r²SCAN run on silver interfacial diffusion at the coincidence-lattice interface of Ir(111) against O-terminated SiO2 α-quartz (0001), 13:4 supercell match, relative rotation 13.9°, with the strain (-0.4% and -0.4%) applied to SiO2 (remark: this method missed its lab check; an idealized interface) finished: activation energy for migration of the Ag–vacancy pair on Ir sites along [-101] = 2.95 eV, activation energy for migration of the Ag–vacancy pair on Ir sites along [1-21] = 2.95 eV, activation energy for migration of the Ag interstitial or interstitialcy along [-101] = 1.18 eV, activation energy for migration of the Ag interstitial or interstitialcy along [1-21] = 1.18 eV
r²SCAN run on Ag diffusing along the Ir(111)/TiN(111) CSL interface (Ti termination), 16:13 supercell match, relative rotation 13.9°, with the strain (0.8% and 0.8%) applied to TiN (remark: this method missed its lab check; an idealized interface; metastable, as the host can rebuild around the defect) finished: activation energy for migration of the Ag–vacancy pair on Ir sites along [-101] = 2.45 eV, activation energy for migration of the Ag–vacancy pair on Ir sites along [1-21] = 2.45 eV